## Fe2MnSi (#225), substitutional In impurity at the Si site (In_Si), 1 in 8
DFT-LDA results
electronic DOS in a window of about ±0.4 eV centered on the Fermi energy: 0.943 states/eV per atom
spin polarisation in the vicinity of the Fermi level: 67.19 %
cell spin magnetic moment: 22.98 μ_B
largest local spin magnetic moment μ_spin: 2.588 μ_B

## Al6Co5Fe (#65), neutral Al-on-Co antisite defect (Al_Co) (site 3 of 3), 36-atom cell
r²SCAN results
electronic DOS in a window of about ±0.4 eV centered on the Fermi energy: 0.312 states/eV per atom

## RhSrGe3 (#107)
GGA-PBEsol results
electronic DOS in a window of about ±0.4 eV centered on the Fermi energy: 0.380 states/eV per atom

## Ga4Ag6Ca (#187), substitutional Pt impurity at the Ag site (Pt_Ag) (10-fold site), 1 in 18
EV93 results
electronic DOS in a window of about ±0.4 eV centered on the Fermi energy: 0.368 states/eV per atom